DFT results

titanium palladium silicide TiPdSi2 in Pmn21, (100) surface plane, 5.9 Å film; GGA-PBEsol; surface formation energy: 1.4 J/m^2
chalcopyrite GaP0.5As0.5(110) surface, 9.8 Å film; PBE+D3 (remark: doubtful: it includes the strain energy of another functional's geometry); surface formation energy: 0.9 J/m^2
hafnium zirconium carbide HfZrC in Pmn21, (100) surface plane, 5.0 Å film; LDA; surface formation energy: 2.8 J/m^2
Ir-Pd compound IrPd3 in P-3m1, (10-10) surface plane, 7.0 Å film; rVV10 (remark: doubtful: it includes the strain energy of another functional's geometry); surface formation energy: 1.9 J/m^2
chalcopyrite CuInSe2 in I-42d, (110) surface, 6.1 Å film; PET-OMat-S (machine-learned potential); surface formation energy: 0.3 J/m^2
bcc Cr(110) surface, 6.0 Å film; GGA-PBEsol (remark: doubtful); surface formation energy: 3.7 J/m^2; vs experiment: Cr (Im-3m): mean surface energy 2.3 J/m² (solid-vapor, at the melting point)
FeTeSe(100) surface in Pmn21, 5.6 Å film; SevenNet-0+D3(BJ) (machine-learned potential); surface formation energy: 1.1 J/m^2
Lu2Si2O7 in C2/m, (110) surface, 15.8 Å film; PET-OMAD-S (machine-learned potential); surface formation energy: 0.8 J/m^2
ordered Zr0.5Ti0.5O2(010) surface in Pc, 5.0 Å film; PET-OMat-S (machine-learned potential); surface formation energy: 0.7 J/m^2
gallium aluminum antimonide Ga2AlSb3 in Imm2, (010) surface plane, 13.0 Å film; PET-OMat-S (machine-learned potential); surface formation energy: 0.4 J/m^2
ordered CdS0.6Se0.4(100) surface in I-4m2, 4.2 Å film; PET-OMAD-S (machine-learned potential); surface formation energy: 0.3 J/m^2
Ga2AlAsSb2 in Imm2, (100) surface, 8.5 Å film; GGA-PBEsol; surface formation energy: 0.6 J/m^2
B20 NiSi(001) surface in P213, 8.9 Å film; GGA-PBEsol; surface formation energy: 1.1 J/m^2
hexagonal WSi2(0001) surface, 11.1 Å film; PET-OMat-S (machine-learned potential); surface formation energy: 1.6 J/m^2
cadmium nickel selenide CdNiSe2 in R3m, (11-20) surface plane, 6.1 Å film; PET-OMat-S (machine-learned potential); surface formation energy: 0.3 J/m^2
CdHg2ZnS4 in Cm, (010) surface, 4.1 Å film; GGA-PBE; surface formation energy: 0.2 J/m^2